DFT results

Within r²SCAN, orthorhombic Tb₃FeB₇ in Cmcm, #63 is found to have an elastic constant C11 of 337 GPa, an elastic constant C12 of 85.0 GPa, an elastic constant C13 of 85.3 GPa, an elastic constant C22 of 327 GPa, an elastic constant C23 of 82.5 GPa and an elastic constant C33 of 351 GPa.
Within r²SCAN+rVV10, tetragonal Rb₂AuO₂ in I4/mmm, #139 is found to have an elastic constant C11 of 40.5 GPa, an elastic constant C12 of 25.2 GPa, an elastic constant C13 of 21.1 GPa, an elastic constant C33 of 82.6 GPa, an elastic constant C44 of 9.7 GPa and an elastic constant C66 of 21.8 GPa.
MoRh2Al8 in Immm was studied in r²SCAN, where its elastic constant C11 equals 284 GPa, its elastic constant C12 equals 79.2 GPa, its elastic constant C13 equals 119 GPa, its elastic constant C22 equals 226 GPa, its elastic constant C23 equals 95.3 GPa and its elastic constant C33 equals 243 GPa.
orthorhombic Ag₂SnTe₃ in Imm2, #44 was studied in r²SCAN+rVV10, where its elastic constant C11 equals 62.2 GPa, its elastic constant C12 equals 30.3 GPa, its elastic constant C13 equals 40.4 GPa, its elastic constant C22 equals 63.7 GPa, its elastic constant C23 equals 36.5 GPa and its elastic constant C33 equals 50.8 GPa.
monoclinic AgBSe₂ in P2₁, #4 was studied in r²SCAN+rVV10, where its elastic constant C11 equals 22.8 GPa, its elastic constant C12 equals 15.0 GPa, its elastic constant C13 equals 29.2 GPa, its elastic constant C22 equals 39.5 GPa, its elastic constant C23 equals 24.7 GPa and its elastic constant C33 equals 105 GPa.
ScMgAgGa in F-43m was studied in r²SCAN, where its elastic constant C11 equals 104 GPa, its elastic constant C12 equals 66.1 GPa and its elastic constant C44 equals 58.4 GPa.
Within r²SCAN, ScSi2 in C2/m is found to have an elastic constant C11 of 208 GPa, an elastic constant C12 of 60.3 GPa, an elastic constant C13 of 44.2 GPa, an elastic constant C22 of 194 GPa, an elastic constant C23 of 81.5 GPa and an elastic constant C33 of 133 GPa.
hexagonal YHfPt₄Ga₂ in P-6m2, #187 was studied in r²SCAN, where its elastic constant C11 equals 254 GPa, its elastic constant C12 equals 154 GPa, its elastic constant C13 equals 106 GPa, its elastic constant C33 equals 232 GPa and its elastic constant C44 equals 53.6 GPa.
Within r²SCAN, tetragonal HfTa₂Ir₉ in P4/mmm, #123 is found to have an elastic constant C11 of 534 GPa, an elastic constant C12 of 233 GPa, an elastic constant C13 of 231 GPa, an elastic constant C33 of 530 GPa, an elastic constant C44 of 255 GPa and an elastic constant C66 of 261 GPa.
monoclinic Cs₃Al₂P₃ in P2₁/m, #11 was studied in r²SCAN+rVV10, where its elastic constant C46 equals 1.0 GPa.
triclinic C₄H₆AgN₃O₃S in P-1, #2 was studied in r²SCAN+rVV10, where its elastic constant C44 equals 11.9 GPa, its elastic constant C55 equals 9.0 GPa, its elastic constant C66 equals 10.5 GPa, its elastic constant C14 equals -3.1 GPa, its elastic constant C15 equals -0.9 GPa and its elastic constant C16 equals -7.8 GPa.
orthorhombic TlGeI₃ in Pnma, #62 was studied in r²SCAN+rVV10, where its elastic constant C44 equals 12.5 GPa, its elastic constant C55 equals 11.4 GPa and its elastic constant C66 equals 18.2 GPa.
tetragonal NbPd₄ in I4/m, #87 was studied in r²SCAN, where its elastic constant C11 equals 279 GPa, its elastic constant C12 equals 147 GPa, its elastic constant C13 equals 180 GPa, its elastic constant C33 equals 268 GPa, its elastic constant C44 equals 104 GPa and its elastic constant C66 equals 74.8 GPa.
AlRuO4 in P21/c was studied in r²SCAN, where its elastic constant C44 equals 168 GPa, its elastic constant C55 equals 130 GPa, its elastic constant C66 equals 184 GPa, its elastic constant C15 equals 55.9 GPa, its elastic constant C25 equals -33.7 GPa and its elastic constant C35 equals 36.4 GPa.
Within r²SCAN+U, orthorhombic V₄O₉ in Pnma, #62 is found to have an elastic constant C11 of 127 GPa, an elastic constant C12 of 78.6 GPa, an elastic constant C13 of 91.6 GPa, an elastic constant C22 of 294 GPa, an elastic constant C23 of 93.5 GPa and an elastic constant C33 of 154 GPa.
tetragonal Ti₂CoPdCu₂Al₂ in P-4m2, #115 was studied in r²SCAN, where its elastic constant C11 equals 274 GPa, its elastic constant C12 equals 60.6 GPa, its elastic constant C13 equals 137 GPa, its elastic constant C33 equals 202 GPa, its elastic constant C44 equals 108 GPa and its elastic constant C66 equals 40.9 GPa.
Within r²SCAN, monoclinic Ba(O₂)₂ in C2, #5 is found to have an elastic constant C11 of 102 GPa, an elastic constant C12 of 35.6 GPa, an elastic constant C13 of 34.5 GPa, an elastic constant C22 of 57.6 GPa, an elastic constant C23 of 19.1 GPa and an elastic constant C33 of 49.4 GPa.
Within r²SCAN, antiperovskite Nd₃AlC is found to have an elastic constant C11 of 135 GPa, an elastic constant C12 of 33.6 GPa and an elastic constant C44 of 46.8 GPa.
Within r²SCAN, tetragonal Tm₂Pd₂Pb in P4/mbm, #127 is found to have an elastic constant C11 of 141 GPa, an elastic constant C12 of 73.4 GPa, an elastic constant C13 of 76.6 GPa, an elastic constant C33 of 124 GPa, an elastic constant C44 of 35.4 GPa and an elastic constant C66 of 32.3 GPa.
Within r²SCAN, monoclinic VRh₂Pt₄ in C2/m, #12 is found to have an elastic constant C46 of 5.7 GPa.
Within r²SCAN, orthorhombic SrMg₅Al₂ in Immm, #71 is found to have an elastic constant C44 of 10.6 GPa, an elastic constant C55 of 34.7 GPa and an elastic constant C66 of 36.0 GPa.
triclinic Tb₆IrI₁₀ in P-1, #2 was studied in r²SCAN+rVV10, where its elastic constant C24 equals -0.6 GPa, its elastic constant C25 equals -1.8 GPa, its elastic constant C26 equals -5.8 GPa, its elastic constant C34 equals -5.8 GPa, its elastic constant C35 equals -3.8 GPa and its elastic constant C36 equals 0.7 GPa.
LaY3 in P63/mmc was studied in r²SCAN, where its elastic constant C11 equals 67.8 GPa, its elastic constant C12 equals 24.9 GPa, its elastic constant C13 equals 15.0 GPa, its elastic constant C33 equals 76.6 GPa and its elastic constant C44 equals 22.0 GPa.
monoclinic Cs₃BS₃ in P2₁/c, #14 was studied in r²SCAN+rVV10, where its elastic constant C44 equals 9.1 GPa, its elastic constant C55 equals 8.8 GPa, its elastic constant C66 equals 9.1 GPa, its elastic constant C15 equals 2.4 GPa, its elastic constant C25 equals 5.3 GPa and its elastic constant C35 equals -0.4 GPa.
Mo5Pt3 in Cmmm was studied in r²SCAN, where its elastic constant C11 equals 379 GPa, its elastic constant C12 equals 231 GPa, its elastic constant C13 equals 261 GPa, its elastic constant C22 equals 398 GPa, its elastic constant C23 equals 221 GPa and its elastic constant C33 equals 390 GPa.
orthorhombic MgTiN₂ in Pnma, #62 was studied in r²SCAN, where its elastic constant C11 equals 243 GPa, its elastic constant C12 equals 91.2 GPa, its elastic constant C13 equals 169 GPa, its elastic constant C22 equals 354 GPa, its elastic constant C23 equals 102 GPa and its elastic constant C33 equals 247 GPa.
orthorhombic Zr₅TiIn₆ in Immm, #71 was studied in r²SCAN, where its elastic constant C44 equals 82.1 GPa, its elastic constant C55 equals 60.3 GPa and its elastic constant C66 equals 82.3 GPa.
Within r²SCAN+rVV10, monoclinic C₆H₆BrN₅ in P2₁, #4 is found to have an elastic constant C11 of 20.6 GPa, an elastic constant C12 of 15.7 GPa, an elastic constant C13 of 17.7 GPa, an elastic constant C22 of 30.9 GPa, an elastic constant C23 of 10.5 GPa and an elastic constant C33 of 22.5 GPa.
tetragonal Sc₉InAl₂ in P4/mmm, #123 was studied in r²SCAN, where its elastic constant C11 equals 113 GPa, its elastic constant C12 equals 42.8 GPa, its elastic constant C13 equals 42.8 GPa, its elastic constant C33 equals 111 GPa, its elastic constant C44 equals 52.8 GPa and its elastic constant C66 equals 54.0 GPa.
Y2AsO in Pmmn was studied in r²SCAN, where its elastic constant C44 equals 36.8 GPa, its elastic constant C55 equals 39.0 GPa and its elastic constant C66 equals 84.0 GPa.
Within r²SCAN, triclinic KCa₂(HPO₄)(H₂PO₄)₃·2H₂O in P1, #1 is found to have an elastic constant C11 of 76.1 GPa, an elastic constant C12 of 28.7 GPa, an elastic constant C13 of 42.2 GPa, an elastic constant C22 of 69.7 GPa, an elastic constant C23 of 30.7 GPa and an elastic constant C33 of 65.9 GPa.
Within r²SCAN, Sr2Ga2Sn3 in C2/m is found to have an elastic constant C44 of 29.4 GPa, an elastic constant C55 of 18.8 GPa, an elastic constant C66 of 40.1 GPa, an elastic constant C15 of -12.9 GPa, an elastic constant C25 of 2.3 GPa and an elastic constant C35 of 0.7 GPa.